Crystal	Symmetry	Case	Theory	Remark	Result
monoclinic ZrO2	-	Y_Zr-Ca_Zr complex	r2SCAN	-	association energy for Ca_Zr²⁻ + Y_Zr⁻ ⇌ (Ca_Zr–Y_Zr)³⁻ (isolated defects minus complex) -0.31 eV
hafnon (HfSiO4)	-	Ti_Hf-P_Si complex	HSE06	P_Si–Ti_Hf(-5) may not be converged; some electrons of P_Si(-5) may be the host's own; P_Si(-5) may not be converged	association energy for n-type limit, E_F = E_c (isolated defects minus complex) -1.49 eV
m-HfO2	-	Ta_Hf-In_Hf complex	PBE0	-	association energy for In_Hf⁰ + Ta_Hf⁺ ⇌ (In_Hf–Ta_Hf)⁺ (isolated defects minus complex) 0.09 eV; association energy for In_Hf⁻ + Ta_Hf⁺ ⇌ (In_Hf–Ta_Hf)⁰ (isolated defects minus complex) 0.31 eV; association energy for In_Hf⁻ + Ta_Hf⁰ ⇌ (In_Hf–Ta_Hf)⁻ (isolated defects minus complex) 0.09 eV; association energy for In_Hf⁻ + Ta_Hf⁻ ⇌ (In_Hf–Ta_Hf)²⁻ (isolated defects minus complex) -0.13 eV
zinc-blende GaAs	#216	Li_i-C_As complex	HSE06	-	association energy for p-type limit, E_F = E_v (isolated defects minus complex) 0.25 eV; association energy for E_F = E_v + E_g/2 (isolated defects minus complex) 0.25 eV; association energy for n-type limit, E_F = E_c (isolated defects minus complex) 0.25 eV; association energy for neutral defects (isolated defects minus complex) 1.60 eV